* Ni₂Si (dinickel silicide) in Fm3̄m, (111) face, 12.1-Å-thick slab: MACE-MPA-0 (machine-learned potential) surface energy σ 1.4 J/m2
* Ba5Sr4 in I4/mmm: r2SCAN+SOC (remark: doubtful: it includes the strain energy of another functional's geometry) formation energy from the elements 0.0 eV per atom
* ScSe5 in Cmcm, Bi substituting for Se (3-fold site), 1 in 30: rVV10 (remark: doubtful) D(E) averaged from about 0.4 eV below to about 0.4 eV above E_F 0.270 states/eV per atom
* BaSrBi4S12 in C2/m: DFT (r2SCAN) excess enthalpy over a mechanical mixture of P3̄1m BaBi₂S₆ and P3̄1m SrBi₂S₆ 3.316 meV atom⁻¹
* Ti₂Rh₃Cu(101̄0) slab in P3̄m1, 3.7-Å-thick slab: DFT (r2SCAN) D(E) averaged from about 0.2 eV below to about 0.2 eV above E_F 0.888 states/eV per atom
* Ti₄P₃ in I4̄3d, neutral P vacancy (V_P), 28-atom supercell, P-rich conditions: DFT-PBEsol defect formation energy 3.1 eV
* BaPdIn(101̄0) slab in P6̄2m, 6.7-Å-thick slab: DFT (r2SCAN) work function φ 2.2 eV
* Y₅ScAsS₅ in P1: DFT (r2SCAN) K_0 95 GPa
* stannite CZGS, Zn-site Cr (Cr_Zn), 1-in-5 replacement: DFT (r2SCAN) lattice constant a 5.321 angstrom, lattice parameter c 10.50 angstrom, mean dopant–neighbour distance over the 4 closest atoms 2.383 angstrom, ΔV/V (per-atom volumes) 0.321 %
* MnRhCl₆ in C2, two-dimensional crystal, 2 monolayers: MS-PBEl maximum local spin moment 3.792 Bohr magnetons
* Cs₂InCl₅ in I4mm, neutral Cs vacancy (V_Cs), 32-site supercell: mTASK net spin magnetisation per cell 1 Bohr magnetons, maximum local spin moment 0.054 Bohr magnetons
* LaAu, (001) film, about 9 Å thick, with Ag for the outermost Au: DFT-PBEsol ⟨d_NN⟩ 2.993 angstrom, geometric thickness (center to center of the outermost atoms) 7.338 angstrom, separation between a replacement atom and the closest atom in the rest of the thin film 2.896 angstrom
* HfNiGe₂ in Pmn2₁: MACE-MPA-0 (machine-learned potential) (remark: without LO-TO splitting) ω_max(Γ) 245 cm⁻¹
* SrCa₂Au in P4mm, neutral Sr antisite on the Ca site (Sr_Ca) (next to 4 Au, 8 Ca and 1 Sr), 32-atom cell, μ_i = μ_i(pure element): hybrid DFT (HSE06) (remark: doubtful: it includes the strain energy of another functional's geometry) defect formation energy 0.2 eV
* beta-RbCrCl₃(100) slab in C2/m, 18.0-Å-thick slab: SOGGA (remark: not the ground state; doubtful: it includes the strain energy of another functional's geometry) surface energy σ 0.1 J/m2
* Ga3AlN3P in Pm, O substituting for N (site 1 of 3), 1 in 12: DFT (r2SCAN) lattice constant a 5.477 angstrom, unit-cell parameter b 3.340 angstrom, lattice parameter c 5.756 angstrom, mean dopant–neighbour distance over the 4 closest atoms 2.046 angstrom, ΔV/V (per-atom volumes) 0.658 %
* Sr₄Ir₄Ga₂SiGe in I4mm: WC calculated band gap E_g 0.0 eV
* beta-dimagnesium silicate, Si-site Cd (Cd_Si), 1-in-8 replacement: hybrid DFT (HSE06) substitution energy E_sub 10.1 eV
* VTiCN in R3m, neutral C vacancy (next to 6 V), 32-atom cell, from the pure elements: vdW-DF3-opt1 (remark: doubtful: it includes the strain energy of another functional's geometry) defect formation energy -0.1 eV
* YPd₄Sb₂(001) slab in P4₂/mnm, 8.6-Å-thick slab: DFT-PBEsol surface energy σ 1.3 J/m2
* MgCd₃Se₃Te in P3m1: DFT-PBEsol volume per atom 29 Å3/atom
* Ba₂ZnAl in R3m, Al-site In (In_Al), 1-in-7 replacement: vdW-DF2 D(E) averaged from about 0.4 eV below to about 0.4 eV above E_F 1.174 states/eV per atom
* SrCuF₄ in I4/mcm: MN15 calculated E_LUMO − E_HOMO 6.783 eV, maximum local spin moment 0.789 Bohr magnetons
* full-Heusler MnCo₂Ge, Ge-site Mg (Mg_Ge), 1-in-8 replacement: DFT (r2SCAN) (remark: doubtful: it includes the strain energy of another functional's geometry) substitution energy E_sub 1.5 eV
* TaSeS in Pm: rev-vdW-DF2 (remark: doubtful: the cells may differ in a second way, such as a distortion that only some of them made, so their differences needn't come from the stated change) D(E) averaged from about 0.4 eV below to about 0.4 eV above E_F 0.532 states/eV per atom, excess enthalpy over a mechanical mixture of R3m TaSe₂ and R3m TaS₂ -1.636 meV atom⁻¹
* Ta₄FeRh(101) slab in P4/mcc, 7.8-Å-thick slab: r2SCAN-L (remark: doubtful: it includes the strain energy of another functional's geometry) surface energy σ 2.6 J/m2
* Pd₂CuIn(112̄0) slab in P3m1, 8.7-Å-thick slab: DFT-PBEsol work function φ 4.3 eV
* PtNi₂Cu₃(010) slab in Cm, 6.5-Å-thick slab: DFT-PBEsol work function φ 4.7 eV
* WRu2Zn in Fm-3m: DFT (r2SCAN) lattice constant a 6.077 angstrom
* La₃Al₂Ga₂ in Immm: PET-MAD-S 1.6 (machine-learned potential) volume per atom 27 Å3/atom
* InSbTe₄ in C2/m: mBEEF (remark: doubtful: it includes the strain energy of another functional's geometry) formation energy from the elements -0.1 eV per atom
* Zr₃RuLi₂ in P4/mmm: DFT (r2SCAN) K_0 81 GPa